hybrid DFT (HSE06) run on oxygen vacancy (V_O) with adjacent aluminum-for-hafnium substitution (2 Al for 2 Hf) near the interface of amorphous In2O3 with amorphous HfO2, 1.0 Å deep in a-HfO2, measured from interface 1 (remark: one site in one model; this method missed its lab check) finished: (+2/0) charge transition level above the VBM of amorphous In2O3 = 1.27 eV